Simulation summary

La2ScAlO6 in I4/m, +0.8% biaxial strain in the (001) plane by PBE -> direction-averaged hole mass mh (harmonic mean) 1.082 m₀
HfMo2N3 in C2/m, -0.8% uniaxial strain along [010] by r2SCAN -> longest Hf–X distance (X = first-shell neighbor) 2.275 angstrom, mean ε_trans 0.189 %
MgSb₂ in P2₁/m, #11 by PET-OMat-S (machine-learned potential) -> heat of formation -0.06 eV per atom
ScGa2N3 in P3m1 by PET-OMat-S (machine-learned potential) -> heat of formation -0.87 eV per atom